Calculated properties

DFT (r2SCAN) run on CuPdSbSe3 [P212121] finished: formation energy = -0.3 eV per atom
r²SCAN+rVV10 run on LiHgSBr [Pmma, no. 51] finished: formation energy = -1.0 eV per atom
DFT (r2SCAN) run on dysprosium(III) tungstate [C2/c, no. 15] finished: formation energy = -2.9 eV per atom [measured: formation enthalpy = -4636 kJ/mol (298 K)]
DFT (r2SCAN) run on KBi4F13 [I-4, no. 82] finished: formation energy = -2.7 eV per atom
DFT (r2SCAN) run on NiPdPtCu [I-4m2, no. 119] finished: formation energy = -0.1 eV per atom
r²SCAN+U run on Rb2BaFeO4 [I-4, no. 82] finished: formation energy = -1.9 eV per atom
DFT (r2SCAN) run on BaAg5In2 [Immm] finished: formation energy = -0.2 eV per atom
DFT (r2SCAN) run on KAgCrO4 [P21/m] finished: formation energy = -1.6 eV per atom